Formula	Symmetry	Theory	Result
LiLa2NbO6	P21/c	an optimally tuned hybrid (PBE-based, with a spin-orbit correction)	calculated direct–fundamental bandgap difference (optimally tuned hybrid functional) 0.06 eV
cubic LiZnSb (110)	-	r2SCAN+rVV10	ionization potential (IP) 3.97 eV
ErPtSi	Pnma	r2SCAN meta-GGA	rigidity modulus 70 GPa; Young's modulus 182 GPa
Heusler Pd2HfAl	Fm-3m	r2SCAN meta-GGA	formation energy from the elements -0.83 eV/atom